According to r2SCAN+rVV10, a (001)-oriented Ag₂MgSiSe₄ surface (I4̄2m, no. 121) has a VBM depth below vacuum of 5.15 eV.